Simulation summary

an estimate of Eu²⁺'s light (r2SCAN+U ΔSCF and a learned potential's force constants) predicts that Na3B7O12 in I-43d has an estimated Stokes shift of Eu²⁺ of 0.32 eV and an estimated width of Eu²⁺'s emission band at 300 K of 239 meV.

an estimate of Eu²⁺'s light (r2SCAN+U ΔSCF and a learned potential's force constants) predicts that Rb6Ba3P4S16 in P-42m (site: Ba1) has an estimated Stokes shift of Eu²⁺ of 0.26 eV and an estimated width of Eu²⁺'s emission band at 300 K of 200 meV.

an estimate of Eu²⁺'s light (r2SCAN+U ΔSCF and a learned potential's force constants) gives K2NaAlO3 in C2/m an estimated Stokes shift of Eu²⁺ of 1.14 eV and an estimated width of Eu²⁺'s emission band at 300 K of 441 meV.